harmonic transition-state theory on optB88-vdW//rev-vdW-DF2 run on reaction Ni(iPr-dad)* → Ni* + iPr-dad* on Ni/Si-terminated NiSi(111), iPr-dad: 1,4-diisopropyl-1,4-diazabutadiene (remark: the same calculation in rev-vdW-DF2 missed its lab check on barriers; the barrier may be too low, as DFT didn't follow the whole path; the barrier may be far too high, as the path may not begin at the reactant's lowest pose) finished: log₁₀ of the forward rate constant kf (s⁻¹) at 200 °C = 2.8, log₁₀ of the forward rate constant kf (s⁻¹) at 300 °C = 4.6, log₁₀ of the forward rate constant kf (s⁻¹) at 400 °C = 5.8
r2SCAN+rVV10 run on amorphous HfO2, reaction Hf-O + HCl → Hf-Cl + H-O of one molecule with one Hf-O bond, at one 1.92 Å bond picked for a low transition state and for a low product, with the attacked Hf bonded to 7 O, and the leaving O to 2 Hf at an angle of 113° to the bond, in the product (remark: a learned potential made the glass; other bonds change too; the molecule falls apart with no barrier; the attacked bond doesn't fully break) finished: partial charge of the attacked hafnium from Bader analysis = 2.62 e, Bader charge of the leaving oxygen = -1.30 e, partial charge (Bader) on the molecule's Cl = -0.68 e, Bader charge q(H) of the transferred atom = 0.64 e
r2SCAN+rVV10 run on α-cristobalite SiO2(101) with 4.9 single Si-OH groups per nm², reaction O-MoOCl3* + H2O → O-MoOCl2(OH)* + HCl (co-reactant's ligand exchange; following O-H* + MoOCl4 → O-MoOCl3* + HCl; the grafted Mo is bonded to one O of the surface), 1.63 nm² supercell finished: lower bound on the imaginary mode frequency at the first-order saddle point = 196 cm^-1
DFT-LDA run on wurtzite Al0.67Sc0.33N with Ga on 16.7% of the cation sites, (0001) film at -3% biaxial strain, one quasi-random Al24Sc16Ga8N48 cell, uniform polarization reversal through the layered hexagonal structure (remark: the same calculation in r2SCAN+rVV10 missed its lab check; real films switch at far lower fields) finished: intrinsic Ec from the steepest slope of the path (forward) = 34.8 MV/cm, homogeneous-switching coercive field from the path's steepest slope, backward = 35.2 MV/cm
rev-vdW-DF2 run on (2×1) Si(001) with H termination everywhere else, band of the Si-Cl stretch of Cl bonded to Si (mixed with the motion of the slab's own bonds; one mode per cell) at the reacting site before the step Cl* + H* → HCl(g) (with both atoms from the first of two neighbouring top atoms that aren't dimerised (SiH-Cl and GeH-H); each site atom also has an outer H), 2.4 nm² surface cell (remark: not checked against measurements) finished: surface-normal component of the infrared intensity per cell = 22 km/mol
LAK on r2SCAN geometries run on low-density a-InGaZnO4 (ρ = 5.24 g/cm³), O atom (bonded to 2 In, 1 Ga and 1 Zn; 2.61 Å from the defect) at interstitial H (charge -1; as H on metal; nearest metals In at 1.8 Å, Zn at 2.7 Å, Zn at 2.7 Å, Ga at 2.9 Å and Ga at 3.3 Å) (remark: such values missed their lab check; a learned potential made the glass; usually not the lowest form at this charge; the sign means little, as η is near 1) finished: ¹⁷O QCC (C_Q) = 2.28 MHz
LAK run on LiPtAl2 (Fm-3m, #225), r²SCAN geometry finished: resistivity–mean free path product, constant-λ approximation = 10.7 ×10⁻¹⁶ Ω m²
r2SCAN on r2SCAN+rVV10 geometries run on FSG (SiOF) with 7 at.% F (modeled as Si36F8O68), one Cl2 molecule, most stable location in one simulation box, center-to-nearest-atom distance in undisturbed glass: 2.8 Å, shortest contact: Cl···O 2.82 Å (remark: not checked against measurements; the glass is a bond-switching model) finished: ΔE_sol (free gas → dissolved state, negative if exothermic) = -0.02 eV
rev-vdW-DF2 run on reaction Ru(EtCp)(dmpd)* → Ru(dmpd)* + (EtCp)* on Ru(0001) precovered with 3.8 NH per nm², 1.59 nm² cell, dmpd: 2,4-dimethylpentadienyl (remark: this method missed its lab check on clean surfaces' barriers; any barrier to entering the layer is left out; the saddle is mainly another motion than the bond's breaking) finished: ETS − E(gas-phase reactant) = 0.23 eV
ωB97M-V//ωB97X-D3(BJ) run on gaseous AlH2(SiMe3), name: dihydrido(trimethylsilyl)aluminium finished: ΔE_relax (cation, neutral geometry → cation geometry) = -0.85 eV, anion relaxation energy (E_relaxed − E_neutral geometry) = -0.18 eV
ωB97M-V//ωB97X-D3(BJ) run on gas-phase dissociative electron attachment e⁻ + TiMe2 → TiMe + CH3⁻ (remark: not checked against measurements) finished: minimum energy thermochemically required for the reaction at 0 K = 2.66 eV
scalar-relativistic r2SCAN run on beryllium–iodine neutral-atom pair in isolation, unrestricted formalism, lowest electronic state obtained finished: number of unpaired electrons (nα − nβ) at r = 0.125 Å = 1, number of unpaired electrons (nα − nβ) at r = 0.15 Å = 1, number of unpaired electrons (nα − nβ) at r = 0.2 Å = 1, number of unpaired electrons (nα − nβ) at r = 0.25 Å = 1, number of unpaired electrons (nα − nβ) at r = 0.35 Å = 1, number of unpaired electrons (nα − nβ) at r = 0.4 Å = 1
PBE0-D3(BJ) on r2SCAN+rVV10 geometries run on amorphous SiC:H with a hydrogen content of 42 at.% (simulation cell Si40C44H60), reaction Si-CH3 + H2 → Si-H + CH4 of one molecule with one Si-CH3 bond, at a representative 1.88 Å Si–C bond, with the attacked Si coordinated by 4 C, and the leaving C by 3 H and 1 Si at 109°, 112° and 113° to that bond (remark: the glass is a bond-switching model) finished: calculated Γ-point band gap of the cell before the molecule is introduced = 4.57 eV, calculated Eg(Γ) of the cell in the reactant complex = 4.56 eV, calculated zone-center band gap of the transition-state supercell = 4.57 eV, calculated Γ-point electronic gap of the cell in the reaction's final state = 4.57 eV
transition-state theory on ωB97M-V//r2SCAN+rVV10 run on a-Si3N4 with 4.3 NH2/nm² and 4.3 NH/nm², HfCl4 adsorbed, 1.16 nm² supercell, gas pressure 10 Pa (remark: not checked against measurements; one patch of a glass that a learned potential made; the slab has a lower form) finished: log10 θeq of the intact molecule at 250 °C, neglecting reactions = 0.0
ωB97X-D3(BJ) run on gaseous SiBr2I2⁺, doublet, rearranged, cation of: dibromodiiodosilane finished: shortest silicon–bromine distance = 2.136 Å, shortest silicon–iodine distance = 2.439 Å
scalar-relativistic CCSD(T) run on an isolated pair of neutral Y and W atoms, lowest electronic state found, head-on collision, by centre-of-mass energy (remark: not checked against measurements; lacks spin-orbit coupling, which matters here) finished: closest-approach distance at 3 eV = 1.774 Å, closest-approach distance at 10 eV = 1.615 Å, closest-approach distance at 30 eV = 1.419 Å, closest-approach distance at 100 eV = 1.170 Å